First-principles data

r2SCAN predicts that InAl3Se6 (space group No. 7) has a mean atomic volume of 26 A^3/atom.

r2SCANh predicts that tolbachite (CuCl2) has an E_g (r2SCANh) of 2.34 eV and a r²SCANh direct–fundamental gap difference of 0.04 eV.

HSE06 gives Zr2NiP2 (space group No. 194) a theoretical band-gap energy of 0.0 eV.

Experiment gives PtP2 (Pa-3) a density of 9.01 g/cm³ (298 K). PBE gives pyrite PtP2 a density of 8.97 g/cc, an energy relative to the most stable decomposition products of -308 meV per atom and a cohesive energy of the solid of 4.89 eV/atom.

r2SCAN+U predicts that Sr2CrTaO6 (space group No. 225) has a density of 6.81 g/cc.

r2SCAN predicts that LiAl2SbO6 (space group No. 146) has an enthalpy of formation of -2.5 eV/atom.

r2SCAN gives Mg2RhH6 (space group No. 225) a net magnetization of 0.0 μB/atom.

r2SCAN gives Na2Hf2Sb2O (space group No. 139) an enthalpy of formation of -1.3 eV/atom.